First-principles data

1. SnGe$_{5}$SeTe$_{5}$ in Pm: r2SCAN meta-GGA formation enthalpy -0.08 eV atom⁻¹
2. CoVGe in P6$_{3}$mc: RPA@r2SCAN (remark: doubtful: it includes the strain energy of another functional's geometry) formation enthalpy -0.29 eV atom⁻¹
3. LiAlSe2 in Aem2: PET-MAD-S 1.6 (machine-learned potential) formation enthalpy -1.22 eV atom⁻¹
4. Pd$_{4}$Ge in P4/nbm: r2SCAN+SOC formation enthalpy -0.30 eV atom⁻¹
5. Fe$_{2}$As$_{2}$TeSe in P$\bar{1}$: DFT (PBEsol) formation enthalpy -0.34 eV atom⁻¹
6. ZnPd$_{2}$Ag in P4/mmm, Cmmm starting structure: HSE06 hybrid DFT formation enthalpy -0.43 eV atom⁻¹
7. PbZn4S3Se2 in R3m: LAK (remark: doubtful: it includes the strain energy of another functional's geometry) formation enthalpy -0.88 eV atom⁻¹
8. CuIr in Pm$\bar{3}$m: PET-OMat-S (machine-learned potential) formation enthalpy 0.31 eV atom⁻¹
9. SnCd$_{2}$GeP$_{4}$ in Ama2: r2SCAN meta-GGA formation enthalpy -0.07 eV atom⁻¹
10. Ni$_{2}$CoRuSi$_{8}$ in R$\bar{3}$m: r2SCAN+rVV10 (remark: doubtful: it includes the strain energy of another functional's geometry) formation enthalpy -0.39 eV atom⁻¹
11. Y$_{2}$Sb in P4/nmm: SCAN (remark: doubtful: it includes the strain energy of another functional's geometry) formation enthalpy -0.93 eV atom⁻¹
12. Lu$_{2}$Ba$_{2}$O$_{5}$ in C2/m: MACE-MPA-0 (machine-learned potential) formation enthalpy -3.25 eV atom⁻¹
13. PbHg4SeTe4 in Imm2: DFT-LDA (remark: doubtful: it includes the strain energy of another functional's geometry) formation enthalpy -0.11 eV atom⁻¹
14. Zr$_{2}$Si in I4/mcm: DFT (PBEsol) formation enthalpy -0.85 eV atom⁻¹; vs observed: formation enthalpy -210 kJ/mol (298 K)
15. AlNiCoSi$_{2}$ in P2/c: DFT (PBEsol) formation enthalpy -0.59 eV atom⁻¹
16. Pd$_{2}$LaCaAs$_{2}$ in P$\bar{3}$m1: DFT-LDA (remark: doubtful: it includes the strain energy of another functional's geometry) formation enthalpy -1.13 eV atom⁻¹